At the PBEsol level, ordered MgS0.25Te0.75 (space group R3m) shows a conduction-band effective mass of 0.22 m0. According to rVV10, I8BrCl3 (space group P1) (remark: doubtful) has a conduction-band effective mass of 1.06 m0. At the PBEsol level, PtPbF6 (space group R-3) shows a conduction-band effective mass of 1.10 m0. At the r2SCAN level, ordered CdS0.25Se0.5Te0.25 (space group Amm2) shows a conduction-band effective mass of 0.10 m0. At the r2SCAN+D3(BJ) level, CuPS4 (space group P-1) (remark: doubtful) shows a conduction-band effective mass of 1.48 m0. According to optB88-vdW, Al2SeSH2 (space group P1) (remark: doubtful) has a conduction-band effective mass of 0.74 m0. According to r2SCAN, CuAgCdSiS2Te2 (space group C2) has a conduction-band effective mass of 0.16 m0. According to LDA, ordered MgPb2Te0.5S0.5Se2 (space group C2/m) (remark: doubtful) has a conduction-band effective mass of 0.18 m0. According to PBEsol, BaMg2SeS2 (space group Immm) has a conduction-band effective mass of 0.40 m0. At the r2SCAN level, ordered K0.5Na1.5Te (space group P-4m2) shows a conduction-band effective mass of 0.26 m0. According to r2SCAN+D3(BJ), Cu2TeI2Br4 (space group P-1) (remark: doubtful) has a conduction-band effective mass of 0.68 m0. According to LDA, K2GaYO4 (space group P2/m) has a conduction-band effective mass of 0.34 m0.